{"compound": "Pt8In", "space_group": "I4/mmm", "system": "(001) surface, 7.9 Å film", "method": "hybrid DFT (HSE06)", "WF [eV]": 5.41}
{"compound": "ordered Bi3Sb2Se0.5S0.5", "space_group": "#12", "method": "optB88-vdW", "remark": "doubtful: it includes the strain energy of another functional's geometry", "excess enthalpy over a mechanical mixture of Immm Bi3Sb2Se and Immm Bi3Sb2S [meV/atom]": 0.652}
{"compound": "MoAl2", "space_group": "#63", "method": "r²SCAN+D3(BJ)", "E_f [eV/atom]": -0.33}
{"compound": "NaInO2", "space_group": "#166", "method": "OFR2", "volume per atom [Å³ per atom]": 12.3}
{"compound": "SnZnS2", "space_group": "#8", "system": "two-dimensional structure, 1L", "method": "r²SCAN+D3(BJ)-ATM+SOC", "E_f [eV/atom]": -0.51}
{"compound": "Sc2SbS", "space_group": "R-3m", "system": "(11-20) surface, 9.5 Å film", "method": "DFT (r2SCAN)", "WF [eV]": 3.68}
{"compound": "ordered Mg0.4Zn0.6S0.8Se0.2", "space_group": "#119", "method": "DFT-PBEsol", "remark": "without LO-TO splitting", "maximum zone-center phonon frequency (no LO-TO splitting) [cm-1]": 395}
{"compound": "K5H3F2", "space_group": "C2/m", "system": "(110) surface, 14.6 Å film", "method": "DFT (r2SCAN)", "specific surface energy [J/m^2]": 0.46}
{"compound": "CsAlCl4(100) surface", "space_group": "#62", "system": "17.5 Å thick", "method": "PBEsol+D3", "CBM depth below vacuum [eV]": 1.80}
{"compound": "Rb2MnCu2Te4", "system": "(110) film, about 8 Å thick (on the ordered crystal's own axes)", "method": "DFT (r2SCAN)", "computed bandgap [eV]": 0.00}
{"compound": "wurtz-stannite Cu2HgSiS4", "system": "Nb replacing Si, substitution level 1/4", "method": "hybrid DFT (HSE06)", "computed energy separation between the highest filled and lowest empty states [eV]": 0.930, "total spin moment per cell [μB]": 1, "maximum local spin moment [μB]": 0.588}
{"compound": "Sr2Pd2Au2As2BiSb", "space_group": "#74", "method": "r²SCAN+SOC", "remark": "doubtful: it includes the strain energy of another functional's geometry", "E_f [eV/atom]": -0.65}